Computed values

HSE06 gives neutral yttrium on the magnesium site in Mg₃Y₃PtGa₂ in No. 157 (27 atoms/cell) an electronic DOS in a window of about ±0.4 eV centered on the Fermi energy of 0.493 states/eV per atom. GAM predicts that a (010) film of MgCdZnTe3 (about 9 Å thick (on the ordered crystal's own axes)) has an ionisation energy of 5.35 eV. HSE06 gives the (010) surface plane of ZnGaNO in No. 26 (5.6 Å slab) a conduction band minimum below the vacuum level of 3.74 eV. HSE06 gives an atomically thin sheet of SnInS₂Br in No. 11 (layer count 2) a calculated minimum direct band gap of 2.351 eV. r²SCAN predicts that the (110) surface of TiVO4 in C2221 (4.6 Å film) has an ionisation energy of 5.99 eV. rVV10 gives Nb2ReWSe8 in Cm a bulk elastic modulus of 50 GPa. mTASK gives the (100) surface plane of CaAl₂Te₄ in No. 97 (8.0 Å slab) an ionisation energy of 6.09 eV. HSEsol+SOC gives ZrNiGe half-Heusler a calculated minimum direct band gap of 1.337 eV and a hole effective mass (harmonic mean over directions) of 0.485 m₀. TASK gives the (10-10) surface plane of Sr₂MgS₃ in No. 164 (10.5 Å slab) a conduction band minimum below the vacuum level of 1.27 eV. MEAM (force field) gives the (111) surface plane of β-cobalt (10.0 Å slab) a surface energy σ of 1.92 J/m^2. Measurements on Co (Fm-3m) find a mean surface energy of 1.95 J/m² (solid-vapour, near melting point). HISS predicts that Ti₂NiAu in No. 99 has an electronic DOS in a window of about ±0.2 eV centered on the Fermi energy of 0.462 states/eV per atom and an avg. Fermi velocity vF of 4.233 10⁵ m/s. SevenNet-l3i5 (machine-learned potential) predicts that Ba₄SnF₁₀ in No. 87 has a cell volume per atom of 19.9 Å^3/atom. BEEF-vdW predicts that palladium incorporated on the gold sublattice (4-fold site) in BaAu₂GaSi in No. 67 (1 out of 12) (remark: doubtful: it includes the strain energy of another functional's geometry) has an energy of substitution of -0.53 eV. PBEsol gives the (100) surface plane of V₄N₃ in No. 139 (10.1 Å slab) a surface energy σ of 1.51 J/m^2. HSE06 gives the (010) surface plane of Ga₂Al₃AsSb₄ in No. 8 (6.4 Å slab) a calculated energy gap of 0.64 eV. HSE06 gives Ca₂InGaP₂ in No. 99 a calculated energy gap of 0.00 eV.